Simulation summary

formula, space group, functional, energy of formation [eV per atom]
CaPdZnGa2, I-4m2, DFT-r2SCAN, -0.56
MgCo4In, #216, DFT-r2SCAN, 0.04
ScMgZr, #129, DFT-r2SCAN, 0.00
(NH4)2Cu2P6O18·8H2O, #2, r2SCAN+rVV10, -1.44